With PBEsol, we obtain for rhombohedral GeP3 in No. 166 (at the r2SCAN equilibrium geometry) a resistivity–mean free path product for transport along a, constant-λ approximation of 24.7 ×10⁻¹⁶ Ω m², a c-axis ρ₀λ figure of merit in the constant-mean-free-path approximation of 16.6 ×10⁻¹⁶ Ω m² and a resistivity scaling figure of merit ρλ (constant-λ approximation, from orientation-averaged σ) of 21.2 ×10⁻¹⁶ Ω m².
Calculations on an H atom (no metal; nearest O at 2.08 and 2.45 Å; H at 0.760 Å) at an O vacancy holding two H (charge +1; as H2; the missing O was bonded to 1 In and 2 Ga; nearest metals Ga at 1.8 Å, In at 2.1 Å, Ga at 3.0 Å, Ga at 3.0 Å and Ga at 3.2 Å) in amorphous indium gallium oxide with an atomic In:Ga ratio of 1:1 with HSE06 on r2SCAN geometries (remark: not checked against measurements; a learned potential made the glass; it may ionize in a larger cell; this form is never the stable one in HSE06) yield a ¹H Fermi contact hyperfine coupling of 73.8 MHz, a principal value of A(¹H) with the smallest magnitude of 71.5 MHz, an A_mid(¹H) (hyperfine principal value of intermediate magnitude) of 72.6 MHz and a ¹H hyperfine interaction along the principal axis of strongest coupling of 77.2 MHz.
Calculations on gaseous BMe2(CH2tBu)⁺ (doublet, cation of: dimethyl(neopentyl)borane) with ωB97X-D3(BJ) yield a zero-point vibrational energy of 6.134 eV.
Calculations on an O atom (bonded to 2 Ga and 1 Zn at 1.84 to 2.03 Å) in amorphous mixed oxide of indium, gallium and zinc in the atomic proportions 3:1:1 (melt-quench model no. 1, without defects) with HSE06 on r2SCAN geometries (remark: such values missed their lab check; a learned potential made the glass; the sign means little, as η is near 1) yield an electric quadrupole coupling constant C_Q of the O-17 nucleus of 3.84 MHz.
With PBEsol ΔSCF on r2SCAN+rVV10 geometries, we obtain for a Cl atom (bonded to Si of the surface) of reacted SOCl2 (split into ClOS (on Si) and Cl (on Si)) on Si(100)-(2×1), with one H on each dimer atom (coverage 0.85 per nm²) (remark: not checked against measurements; other products may be lower) a Cl 2p3/2 core-electron binding energy shift (ΔCEBE) relative to Cl bound to S in an isolated SOCl2 molecule of -2.47 eV.
With scalar-relativistic PBE0, we obtain for an isolated pair of neutral Cr and I atoms (lowest electronic state found, classical scattering by the repulsive part of the potential, by centre-of-mass energy) (remark: not checked against measurements) a σMT(E = 100 eV) of 4.70 Å², a σMT(E = 300 eV) of 2.89 Å², a σMT(E = 1000 eV) of 1.49 Å² and a σMT(E = 3000 eV) of 0.778 Å².
Calculations on the reaction C5H7O2* + H2 → Hacac + H* at a full inhibitor layer of acetylacetone (enol) (bound by Hacac + OH* → C5H7O2* + H2O; 2.8 per nm²) on wurtzite-type CoO(0001) surface with a bridging OH coverage of 5.7 nm⁻² (model of the native oxide of Co) (supercell area 1.40 nm², p_gas = 10 Pa) with transition-state theory on optB88-vdW//r2SCAN+rVV10 (remark: r2SCAN+rVV10 missed its lab check on layers' densities and losses; a higher saddle may lie on the way; this method nearly closes the oxide's gap) yield an Arrhenius Ea of the reaction from the adsorbed state at 250 °C of 1.25 eV, a log10 of the first-order rate constant for reaction of the adsorbed species, in s⁻¹, at 250 °C of -0.3, a log10 of the back-reaction rate constant in s⁻¹ at 250 °C of 12.0 and a log10 of the probability of reaction per gas-surface collision at 250 °C of -14.3.
With HSE06 + Boltzmann transport with a constant mean free path, we obtain for orthorhombic LuSn2 in No. 63 (r2SCAN-optimized geometry with lattice parameters c < a < b) (remark: the same calculation in r2SCAN missed its lab check; the mean Hall coefficient's sign depends on the scattering that is assumed) a low-field ordinary Hall constant at 295 K for a field applied along the a direction (positive if hole-like) of 0.519 ×10⁻¹⁰ m³/C, an ordinary Hall effect (OHE) coefficient in a weak b-axis magnetic field at 295 K (negative for electrons) of -0.369 ×10⁻¹⁰ m³/C, a low-field ordinary Hall coefficient RH at 295 K for B ∥ c of -0.137 ×10⁻¹⁰ m³/C and a direction-averaged ordinary low-field Hall coefficient RH at 295 K (negative for electrons) of 0.004 ×10⁻¹⁰ m³/C.
With r2SCAN, we obtain for Zr(i) in monoclinic HfO2 (at the energy minimum of the migration path) (remark: a rival form or path lies close; not checked against measurements) an algebraically smallest eigenvalue of Pij, the elastic dipole tensor, in the +2 charge state with EF at the valence-band edge (positive if the crystal expands) of 1.3 eV, a middle eigenvalue of the elastic dipole tensor, charge state +2, EF at the valence band maximum (positive for lattice expansion) of 18.7 eV and a highest elastic dipole principal value for the defect with charge +2, Fermi level at the top of the valence band (expansion positive) of 30.2 eV.
With harmonic transition-state theory on rev-vdW-DF2, we obtain for Co(CH2CHCH2)(CO)* → Co(CH2CHCH2)* + CO* on Si-terminated CoSi2(111) (remark: this method missed its lab check on barriers) a decadic logarithm of the forward rate coefficient in s⁻¹ at 200 °C of 8.5, a decadic logarithm of the forward rate coefficient in s⁻¹ at 300 °C of 9.3, a decadic logarithm of the forward rate coefficient in s⁻¹ at 400 °C of 9.8 and a log10 of the backward rate constant in site⁻¹ s⁻¹ at 300 °C and unit coverages of 5.3.
With optB88-vdW//rev-vdW-DF2, we obtain for the reaction CH3CHC* → CH2CHC* + H* on Si-terminated TaSi2(10-12) (remark: not checked against measurements; the surface itself rearranges) a reaction energy at infinite separation of the adsorbed species of 0.01 eV.
Calculations on the reaction Si-CH3 + H2O → Si-OH + CH4 of one molecule with one Si-CH3 bond in methylated silica glass (SiCOH) with equal numbers of methyl groups and Si atoms (simulation cell Si22C22O33H66) (scission of a representative 1.84 Å bond, with 3 O and 1 C around the attacked silicon and 3 H and 1 Si around the leaving carbon, whose other bonds lie 109°, 111° and 113° from it) with PBE0-D3(BJ) on r2SCAN+rVV10 geometries (remark: the same calculation in r2SCAN+rVV10 missed its lab check on reaction energies; the glass is a bond-switching model) yield a net reaction energy (zero at infinitely separated molecule and glass, byproduct evolved as free gas, exothermic negative) of -1.08 eV.
Calculations on MoCl5 adsorbed on a full inhibitor layer of pyridine (bound by pyridine → C5H4N* + ½ H2; 4.7 per nm²), less one molecule per cell, on bare copper(111) (1.48 nm² periodic slab model) with transition-state theory on optB88-vdW//r2SCAN+rVV10 (remark: not checked against measurements; with estimated vibrations) yield an activation energy for molecular desorption from the Arrhenius equation at 400 °C of 2.83 eV, a log10 of the rate coefficient for molecular desorption in s⁻¹ at 250 °C of -9.6, a log10 of the rate coefficient for molecular desorption in s⁻¹ at 400 °C of -3.5 and a log10 of the rate coefficient for molecular desorption in s⁻¹ at 550 °C of 0.4.
Calculations on Vac(Al) in cubic NiAl in No. 221 with RPBE + transition-state theory with r2SCAN vibrations (remark: the same calculation in r2SCAN missed its lab check on diffusion in compounds; its lowest form is Ni vacancy plus Ni on Al's site) yield a log₁₀ of the defect's own diffusivity (cm²/s, not multiplied by defect concentration) at 300 °C of -16.8.
Calculations on a Zn atom (bonded to 4 O; 3.35 Å from the defect) at an O vacancy (charge +2; the missing O was bonded to 2 In and 2 Zn; nearest metals In at 2.2 Å, Zn at 2.3 Å, Zn at 2.4 Å, In at 2.6 Å and Zn at 3.4 Å) in amorphous In-Zn oxide (In:Zn = 1:2) with r2SCAN (remark: not checked against measurements; a learned potential made the glass; includes a lasting rearrangement of the glass; without the cell's charged background, about 0.2 eV higher per unit of positive charge; with the core hole its sign may differ) yield a ΔEB(Zn 1s, initial state) with respect to the pristine-film Zn average of -0.09 eV and a Zn 1s binding energy shift in the initial-state approximation, relative to the same atom without the defect of 0.32 eV.
With rev-vdW-DF2, we obtain for the reaction AlH(N(CH3)2)* → Al(N(CH3)2)* + H* on Al-terminated RuAl(100) (remark: this method puts whole depositions too far uphill) a reaction energy at infinite separation of the adsorbed species of 0.63 eV.
With ωB97M-V//ωB97X-D3(BJ), we obtain for gaseous SiFCl2I (name: dichlorofluoroiodosilane) an E(cation//cation) − E(cation//neutral) of -0.38 eV.
With RPBE//rev-vdW-DF2, we obtain for CH3* → CH2* + H* on Co(0001) (remark: not checked against measurements) a reaction energy at infinite separation of the adsorbed species of 0.22 eV.
With transition-state theory on r2SCAN-D4//PBE0-D3(BJ) with Lindemann falloff, we obtain for the gas-phase reaction CH3NH2 → CH2NH + H2 (remark: the same calculation in ωB97M-V missed its lab check on main-group rates) a log10 of the rate constant in s⁻¹ at 300 °C in 100 Pa of N2 of -24.0.
Calculations on Co at the Ru(0001)/Si-terminated 3C-SiC(111) coincidence interface (solute occupying an Ru site 1.2 Å from the interface plane, one per 0.76 nm², surface cells matched 4:3, rotated by 30°, SiC strained 1.4% and 1.4%) with r2SCAN (remark: not checked against measurements; an idealized interface, with no sites tried inside the SiC) yield an energy change on moving the solute from a substitutional site in bulk Ru to the segregation site of -0.36 eV.
Calculations on the band of the rock of CH3 bonded to C (mixed with the C-C stretch of CH3 bonded to C; the lower in wavenumber of 2 such; one mode per cell) at the reacting site after the step EtSH → SEt* + H* (EtSH dissociates at a bond to H) on bare Mo(110) (1.1 nm² cell) with PBEsol (remark: such values missed their lab check in r2SCAN+rVV10; the product may have lower forms) yield a band position (harmonic approximation) of 936 1/cm.
Calculations on scission of SiH2CH3* into SiHCH3* and H* on Si-terminated MnP-type RhSi(011) (cell axes ordered b < a < c) with harmonic transition-state theory on optB88-vdW//rev-vdW-DF2 (remark: the same calculation in rev-vdW-DF2 missed its lab check on barriers) yield a decadic logarithm of the forward rate coefficient in s⁻¹ at 200 °C of 11.3, a decadic logarithm of the forward rate coefficient in s⁻¹ at 300 °C of 11.6, a decadic logarithm of the forward rate coefficient in s⁻¹ at 400 °C of 11.8 and a log10 of the backward rate constant in site⁻¹ s⁻¹ at 300 °C and unit coverages of 10.1.
With r2SCAN, we obtain for a junction of two bcc W(001) electrodes separated by F at 8.3 atoms per nm² (bottom layer named first, in-plane close-packed directions parallel) (remark: this method missed its lab check; an idealized interface; it has moments that may be an artifact) a minimum work of separation of 2.92 J/m2.
With r2SCAN+rVV10 with HSE06 band edges + a hydrogenic model with r2SCAN's band mass, we obtain for Cu(i) in 2H-WS2 in No. 194 (remark: a lower state may be missing; less sure for a partly filled d or f shell) a (+1/0) CTL above the VBM of 1.50 eV and a (+1/0) CTL below the CBM of 0.08 eV.
Calculations on an O vacancy near the interface of SiO2 on GaN(1-100) (1.4 Å into the amorphous SiO2 from interface 2, at a site bonded to 2 Si) with HISS (remark: one site in one model; shallow levels aren't counted) yield a lowest-energy charge state with the Fermi level at the GaN valence band edge of 2 e and a stable defect charge state at EF = EC of GaN of 0.00 e.
With PBEsol (partly with r2SCAN force constants) + T-matrix and Boltzmann transport, we obtain for Ti(Ga) in corundum-type Ga2O3 (charge state +1, free-carrier scattering neglected, defect concentration 1 × 10²⁰ cm⁻³, T = 300 K, RTA) (remark: the same calculation in r2SCAN missed its lab check on dopants that give free carriers; the defect's scattering is probably a little low) a phonon frequency at 50% cumulative lattice thermal conductivity of 2.5 THz and a phonon mean free path ℓ at which the normalised accumulated κ is 50% of 65 nm.
With LAK on r2SCAN geometries, we obtain for an O atom (of a hydroxyl; neighbours Zn at 1.96 Å (which has 4 O), Zn at 2.03 Å (5 O), Zn at 2.07 Å (5 O); H at 1.017 Å; 1.02 Å from the defect) at interstitial H (charge +1; as a hydroxyl; nearest metals Zn at 2.2 Å, Zn at 2.4 Å, Zn at 2.5 Å, In at 2.6 Å and In at 2.7 Å) in amorphous indium zinc oxide with an atomic In:Zn ratio of 1:1 (remark: such values missed their lab check; a learned potential made the glass; includes a lasting rearrangement of the glass) an electric quadrupole coupling constant C_Q of the O-17 nucleus of -3.09 MHz and an EFG tensor asymmetry of 0.49.
Calculations on gaseous Ag(PMe3) (name: (trimethylphosphine)silver) with B2GP-PLYP-D3(BJ)//ωB97X-D3(BJ) (remark: not checked against measurements) yield a vertical IE of 5.18 eV, an ionization energy (adiabatic) of 5.09 eV, an EA_vert of 0.04 eV, an AEA to a weakly bound anionic complex of fragments of 0.88 eV and a VDE of the anion (dissociated into weakly bound fragments) of 1.34 eV.
With PBEsol on r2SCAN+rVV10 geometries, we obtain for the Mo/o-HfO2/Mo stack in short circuit ((001)-oriented Pca2_1 film, (110)-oriented metal) (monodomain film of 6 cation layers, body-centered cubic molybdenum strained to match it, abrupt interfaces, cubic fluorite as the nonpolar reference) (remark: the same calculation in r2SCAN+rVV10 missed its lab check; the film is so thin that its interfaces distort its middle; includes any change in the interface's bonding) a change in electron Schottky barrier height on polarization reversal (P away from minus toward the electrode) of -0.19 eV.
Calculations on an O atom (bonded to 3 Ga at 1.78 to 1.92 Å) in InGaZnO4 in the amorphous phase (melt-quench model no. 3, without defects) with r2SCAN with semicore states (remark: such values missed their lab check; a learned potential made the glass) yield an electric quadrupole coupling constant C_Q of the O-17 nucleus of 5.04 MHz.
With ωB97M-V//r2SCAN+rVV10, we obtain for atomic oxygen on bare m-WO3(001) (0.92/nm² coverage) (remark: not checked against measurements) an adsorption energy (negative if bound) of -1.58 eV and an adsorption energy E_ads, with ½ E(O2) as the adsorbate reference of 1.09 eV.
With HSE06 on r2SCAN+rVV10 geometries, we obtain for antipolar orthorhombic (Pbca) HfO2 with Ce on 6.25% of the cation sites (clamped to the polar phase's (001) plane at -3% biaxial strain, in its own lowest orientation, one quasi-random Hf30Ce2O64 cell) (remark: not checked against measurements) a calculated band gap (counting any defect levels) of 4.2 eV.